Calculated properties

[r²SCAN+rVV10] CaAgSeI [R-3m]: energy of formation = -1.4 eV/atom
[DD-RSH-CAM] Cu2ZnSiS4 [Pc], -1% uniaxial strain along [100]: theoretical band gap = 3.7 eV; vs measured: unstrained Cu2ZnSiS4 (β): optical gap 3.2 eV (powder, approximate, absorption edge of α/β mixture, diffuse reflectance)
[DFT-LDA] MgNb2S6 [C2/m]: theoretical band gap = 1.2 eV
[DFT (r2SCAN)] BeZn4S4Te [R3m]: energy of formation = -0.9 eV/atom
[revTPSS] ScMnRh2 [P4/mmm]: net moment = 1.1 μB/atom
[PET-OMat-S (machine-learned potential)] anti-rutile Ti2N, uniaxial strain ε = -1.5% along [110]: energy relative to the unstrained cell = 3.188 meV/atom, uniaxial stress, positive in tension = -5.414 GPa
[PET-MAD-S 1.6 (machine-learned potential)] MgVGe [P4/nmm]: bulk modulus = 92 GPa
[HSEsol] In4NP3 [R3m], biaxially strained by +3% in the (0001) plane: volume = 23 Å³/atom